DFT results

Hf$_{3}$CoRu$_{2}$B$_{3}$ in Amm2; DFT-PBE (remark: doubtful: the average over energy may be far from the value at the Fermi level itself, and can even change the other way); DOS within ~0.2 eV of E$_{F}$: 0.256 states/eV per atom
BaReO$_{3}$ in P6$_{3}$mc, (0001) in-plane biaxial strain of -2%; DFT-PBEsol; DOS within ~0.2 eV of E$_{F}$: 0.451 states/eV per atom; half-trace of the in-plane stress tensor (compression negative): -3.603 GPa
Pt3Al in Pm-3m; DFT-PBE; DOS within ~0.2 eV of E$_{F}$: 0.696 states/eV per atom; avg. Fermi velocity v$_{F}$: 3.736 10⁵ m/s
CSi$_{3}$ in P$\bar{4}$m2, shear strain of +0.75% between the [100] and [001] directions; DFT-PBE; DOS within ~0.2 eV of E$_{F}$: 0.113 states/eV per atom; E$_{strained}$ − E$_{unstrained}$: 0.283 meV/atom; τ$_{shear}$: 0.804 GPa
HfTaAlC in P$\bar{3}$m1, uniaxial [0001] strain of +2.4%; SCAN; DOS within ~0.2 eV of E$_{F}$: 0.318 states/eV per atom
NaY2ScS4 in C2/m, -1.5% uniaxial strain along [010]; DFT-r2SCAN (remark: doubtful: the average over energy may be far from the value at the Fermi level itself, and can even change the other way); DOS within ~0.2 eV of E$_{F}$: 0.340 states/eV per atom
WReSe$_{3}$Te in P3m1; LDA+SOC; DOS within ~0.2 eV of E$_{F}$: 0.474 states/eV per atom
TiNb7 in P2/m, on the lattice of TiMo7; DFT-PBE; DOS within ~0.2 eV of E$_{F}$: 1.330 states/eV per atom
AlBNSb in R3m, in the AlBNAs lattice; DFT-PBE; DOS within ~0.2 eV of E$_{F}$: 0.139 states/eV per atom
InCuSn in I4/mmm, on the lattice of AgCuSn; DFT-PBE; DOS within ~0.2 eV of E$_{F}$: 0.336 states/eV per atom
Cu2PtO2 in C2/c; DFT-PBEsol; DOS within ~0.2 eV of E$_{F}$: 0.520 states/eV per atom
Cd2SSe in P4/nmm; rev-vdW-DF2 (remark: doubtful); DOS within ~0.2 eV of E$_{F}$: 0.120 states/eV per atom
Sr$_{2}$TiRuO$_{6}$ in P4/mmm, +1.5% biaxial (001) strain at constant perpendicular cell length; DFT-PBE; DOS within ~0.2 eV of E$_{F}$: 0.377 states/eV per atom; E$_{strained}$ − E$_{unstrained}$: 6.391 meV/atom; half-trace of the in-plane stress tensor (compression negative): 5.597 GPa
RuCoSi$_{2}$ in P4/mmm; DFT-r2SCAN; DOS within ~0.2 eV of E$_{F}$: 0.426 states/eV per atom
Sn$_{2}$CGe in Pmm2; LDA+SOC; DOS within ~0.2 eV of E$_{F}$: 0.327 states/eV per atom; avg. Fermi velocity v$_{F}$: 7.250 10⁵ m/s
TaSnS$_{4}$, 2D sheet, uniaxial strain of +1.5% in the sheet plane, transverse to the shortest primitive vector, no Poisson relaxation; DFT (LDA); DOS within ~0.2 eV of E$_{F}$: 0.420 states/eV per atom; E$_{strained}$ − E$_{unstrained}$: 2.210 meV/atom; σ$_{2D}$ (uniaxial, tensile positive): 1.109 N/m
α′-CoFe, uniaxial [110] strain of -3%; RPBE; DOS within ~0.2 eV of E$_{F}$: 0.610 states/eV per atom; avg. Fermi velocity v$_{F}$: 3.881 10⁵ m/s; spin polarization near the Fermi level: -51.29 %; maximum local spin moment: 2.871 μ_B; E$_{strained}$ − E$_{unstrained}$: 8.451 meV/atom; σ$_{uniaxial}$ (tensile > 0): -7.480 GPa [lab value: unstrained CoFe (CuZn type, Pm-3m): ordered moment = 3 μB (for Fe, ordered state)]
CsCl-type LiPd; DFT-r2SCAN; DOS within ~0.2 eV of E$_{F}$: 0.281 states/eV per atom
ScZnTlC2 in P-4m2; DFT-r2SCAN (remark: doubtful); DOS within ~0.2 eV of E$_{F}$: 0.121 states/eV per atom
NiAs-type molybdenum mononitride, uniaxial [1$\bar{1}$00] strain of +2%; DFT-PBEsol; DOS within ~0.2 eV of E$_{F}$: 0.463 states/eV per atom; avg. Fermi velocity v$_{F}$: 6.955 10⁵ m/s
AlCu in P$\bar{6}$m2, uniaxial strain ∥ [1$\bar{1}$00]: +2%, transverse dimensions constant; DFT (LDA); DOS within ~0.2 eV of E$_{F}$: 0.235 states/eV per atom; avg. Fermi velocity v$_{F}$: 8.308 10⁵ m/s; E$_{strained}$ − E$_{unstrained}$: 2.358 meV/atom
Ta2Si in Fm-3m; rev-vdW-DF2; DOS within ~0.2 eV of E$_{F}$: 0.641 states/eV per atom; avg. Fermi velocity v$_{F}$: 5.647 10⁵ m/s; VRH shear modulus G: 28.60 GPa; VRH-averaged elastic modulus E: 81.29 GPa; C11: 210.1 GPa; C12: 146.5 GPa
Ta$_{3}$B$_{2}$Si in P$\bar{3}$m1, uniaxial [0001] strain of +2.4%; DFT-PBE; DOS within ~0.2 eV of E$_{F}$: 0.427 states/eV per atom
LuGe$_{2}$ in Cmmm, +2% biaxial (100) strain at constant perpendicular cell length; DFT-PBEsol; DOS within ~0.2 eV of E$_{F}$: 0.361 states/eV per atom; E$_{strained}$ − E$_{unstrained}$: 8.362 meV/atom; half-trace of the in-plane stress tensor (compression negative): 3.309 GPa
LaHg$_{2}$ in P6/mmm; PBEsol+SOC; DOS within ~0.2 eV of E$_{F}$: 0.687 states/eV per atom; avg. Fermi velocity v$_{F}$: 5.347 10⁵ m/s
hexagonal dicobalt germanide; DFT (LDA); DOS within ~0.2 eV of E$_{F}$: 1.174 states/eV per atom
Fe$_{3}$Co$_{5}$ in Pmm2, +1.6% biaxial (010) strain at constant perpendicular cell length; DFT-PBEsol (remark: doubtful); DOS within ~0.2 eV of E$_{F}$: 1.615 states/eV per atom; spin polarization near the Fermi level: 14.18 %; maximum local spin moment: 1.876 μ_B; E$_{strained}$ − E$_{unstrained}$: 6.559 meV/atom; half-trace of the in-plane stress tensor (compression negative): 6.612 GPa
Ti$_{2}$Sn in P6$_{3}$/mmc; revTPSS (remark: doubtful); DOS within ~0.2 eV of E$_{F}$: 0.558 states/eV per atom
Ag$_{3}$Cu$_{2}$NiSn$_{2}$ in Pmm2, -2.25% biaxial (001) strain at constant perpendicular cell length; DFT-PBEsol; DOS within ~0.2 eV of E$_{F}$: 0.326 states/eV per atom; E$_{strained}$ − E$_{unstrained}$: 15.11 meV/atom; half-trace of the in-plane stress tensor (compression negative): -7.034 GPa
NbV in Cmmm, shear strain of +0.75% between the [100] and [001] directions; DFT (LDA); DOS within ~0.2 eV of E$_{F}$: 1.597 states/eV per atom; avg. Fermi velocity v$_{F}$: 4.027 10⁵ m/s
NdFeO3 in Pm-3m, at 15 GPa; LAK (remark: not the ground state); DOS within ~0.2 eV of E$_{F}$: 1.266 states/eV per atom; spin polarization near the Fermi level: 72.36 %; maximum local spin moment: 3.230 μ_B [lab value: NdFeO3 (orthorhombic perovskite, Pnma) at ambient pressure: ordered moment = 4.6 μB (for Fe, neutron diffraction)]
Nb$_{3}$WS$_{4}$Se$_{4}$, 2D sheet, uniaxial strain of +1% in the sheet plane, transverse to the shortest primitive vector; WC; DOS within ~0.2 eV of E$_{F}$: 0.613 states/eV per atom